First-principles data

| compound | system | functional | remark | IP [eV] |
|---|---|---|---|---|
| MoS2 (moly disulfide) | 2D sheet, biaxially strained in plane by -2.4% | WC | - | 5.86 |
| BiSb5Te9 | 2D sheet, in-plane uniaxial ε = -2%, ⊥ shortest lattice translation | revPBE | - | 4.93 |
| ZrHfS2Se2 | 2D sheet, biaxially strained in plane by +2% | revPBE | - | 5.93 |
| WSeTe | 2D sheet, biaxially strained in plane by +0.8% | HSE06@PBE | doubtful | 5.48 |